Calculated properties

With RPBE on rescaled r²SCAN geometries, we obtain for cleavage through a sheet of In on Rh sites in the (111) plane of Rh [Fm-3m] (4.0 In per nm² or 1 per 4 primitive cells of the plane, neutral cell, cut between atomic planes 2.19 Å apart) (remark: not checked against measurements; may be of another magnetic state) a change in the rigid work of separation per In atom (from the pure crystal's) of -0.75 eV, a peak traction (in rigid separation, estimated at r2SCAN's peak opening) of 26.0 GPa and a relative change in the peak traction (from the pure crystal's, estimated at r2SCAN's peak opening) of -12.8 %.